First-principles data

Within hybrid DFT (HSE06), a rhodium-for-magnesium substitution in magnesium oxide (MgO) (charge 0, spin 1/2, about D4h symmetry, nucleus: Mg with 6 O at 1.98 to 2.12 Å, 4.26 Å from the atom with the most spin, mean of 2 alike) is found to have a ²⁵Mg NQCC of -6.69 MHz, a ηQ of 0.00, a spin-up minus spin-down electron count in the atom's Voronoi cell of 0.008 electrons, a s-orbital spin population in the atom's PAW sphere of 0.002 electrons, a l = 1 component of the spin population in the atom's PAW sphere of 0.002 electrons and an integrated d spin density inside the atomic PAW sphere of 0.001 electrons.